Simulation summary

[HSE06] BiO3Y in R3c: formation energy from the elements = -2.4 eV atom⁻¹
[DD-r2SCANH] AlLiNa2P2 in Ibam: calculated electronic band gap = 2.9 eV
[r2SCAN] CeLi2P2 in P-3m1: magnetic moment per atom = 0.0 μB per atom
[LDA] Ir2Si in Pnma: volumetric mass density = 17.38 g/cm3, decomposition energy (negative if stable) = 37 meV atom⁻¹, total DOS at the Fermi energy = 0.48 per eV per atom; vs experiment: density = 17.066 g/cm³ (X-ray)
[the study of adsorption in HSE06 (starting from r2SCAN's structures)] Y2NiZn in P21/m, (10-1) surface: adsorption energy E_ads of H at the HSE06 level = -0.91 eV, adsorption energy E_ads of CH3 calculated with the HSE06 hybrid functional = 0.07 eV, atomic hydrogen adsorption energy minus CH3 adsorption energy with the HSE06 hybrid functional = -0.97 eV
[r2SCAN+rVV10] iridium dinitride (IrN2) in P2_1/c: magnetic moment per atom = 0.0 μB per atom
[r2SCAN] LaMg2Pd in Cmcm: bulk modulus = 56 GPa
[HSE06] Mg3Se4Zn in Pmn2_1: calculated minimum direct energy gap = 3.34 eV, calculated Eg (with SOC) = 3.21 eV
[r2SCAN+U] pyrochlore Lu2O7V2: calculated minimum direct energy gap = 0.87 eV, calculated Eg (with SOC) = 0.55 eV
[r2SCAN] gamma2-Al8Mn5: volumetric mass density = 4.33 g/cm3, decomposition energy (negative if stable) = 107 meV atom⁻¹, cohesive energy (E_coh) = 3.64 eV atom⁻¹, total DOS at the Fermi energy = 0.41 per eV per atom
[r2SCAN] strontium metatantalate (SrTa2O6) in Pnma: modulus of rigidity (G) = 82 GPa, Young modulus = 205 GPa
[r2SCAN] 2H-AlAuO2 (10-10) in P6_3/mmc: surface formation energy = 1.1 J m⁻²
[evGW0] Au2O3Si in P2_12_12_1: calculated electronic band gap = 2.1 eV
[PBEsol] RhSb16Si7Zn8 (112) in I-4: surface formation energy = 0.6 J m⁻²
[r2SCAN] potassium cuprate(III) (KCuO2) in Cmcm, (110) face: electron affinity at the semilocal level = 2.63 eV, IE (semilocal DFT) = 3.90 eV
[HSE06] Ag5GeO4 in P21/c: calculated electronic band gap = 1.7 eV
[HSE06+D3] Br23H32IN8Te4 in P4mm: calculated electronic band gap = 2.2 eV
[RPBE] Zn3BeSe4 in P-43m, (100) surface: H adsorption energy (RPBE) = 1.46 eV
[r2SCAN] B2 CdGd: V/N = 27 Å³ per atom
[r2SCAN+U] Ba3Fe2O6 in I4/mmm: volumetric mass density = 5.98 g/cm3, decomposition energy (negative if stable) = -14 meV atom⁻¹
[PBEsol] Sr5Tl3 in I4/mcm: magnetic moment per atom = 0.0 μB per atom
[r2SCAN] Pt3Sc2Ti in Immm, point defect v_Pt^0, Pt-rich: defect formation enthalpy ΔHf = 2.6 eV
[vdW-DF-cx] PbSeSi4Te4 in R3m: formation energy from the elements = 0.0 eV atom⁻¹
[r2SCAN] Be2CuRh in P4/mmm: volumetric mass density = 7.61 g/cm3, decomposition energy (negative if stable) = -3 meV atom⁻¹, cohesive energy (E_coh) = 4.69 eV atom⁻¹, total DOS at the Fermi energy = 0.28 per eV per atom